Calculated properties

1. oxygen on the Ru(0001)-supported Pt monolayer following 300 L O2 exposure at 600 K: kinetic Monte Carlo on the mean of r2SCAN and BEEF-vdW coverage of adsorbed oxygen 0.00 ML
2. a Σ7(123) grain boundary in W with O in hole 1 and Si for its tight atom: LDA (SIESTA, on a learned potential's structure, single-ζ) RA product 2.039 fΩ m²
3. O2 on Re_ML/Ir(111) (ε = -3.7%, θ_O = 3/4 ML): PET-MAD (a learned potential) O2 dissociation barrier height 0.00 eV, reaction energy for dissociative O2 adsorption -6.76 eV
4. atomic oxygen on the Rh(111) surface: BEEF-vdW (VASP, free layers: 2, k points: 12, layers: 6) adsorption energy of oxygen at a coverage of 1/4 ML -1.82 eV, differential E_ad of O (θ from 1/4 to 1/2 ML) -1.35 eV, change in work function at a coverage of 1/4 monolayer 0.58 eV, out-of-plane O vibration frequency at 1/4 monolayer 462 cm^-1
5. indium impurity occupying silicon site 1 in plane 2, surrounded by 4 Si, at an amorphous Ti0.33Si0.67 contact on silicon (sample 3): r2SCAN (VASP, relaxed) dopant segregation energy referenced to the bulk -0.688 eV, ΔΦ_Bn 0.110 eV, ΔV on dopant incorporation 0.678 Å3
6. atomic oxygen on a +2% strained Pd(111) surface: PET-MAD (a learned potential) adsorption energy of oxygen at a coverage of 1/4 ML -2.35 eV, differential E_ad of O (θ from 1/4 to 1/2 ML) -1.75 eV, O adsorption energy (θ = 1/2 → 1 ML) -0.423 eV, out-of-plane O vibration frequency at 1/4 monolayer 442 cm^-1
7. As for Ge in plane 3 (site 1, with 4 Ge as neighbours) at a contact of amorphous Ti0.50Ge0.50 on Ge, sample 2: PET-MAD (a learned potential, unrelaxed) dopant segregation energy referenced to the bulk -0.202 eV
8. Σ11(113) GB in Rh with interstitial F at site 1 and substitutional F at the expanded site: PET-MAD (a learned potential) per-defect segregation energy -2.03 eV, grain boundary energy -5.00 J/m^2, grain boundary excess volume 1.89 Å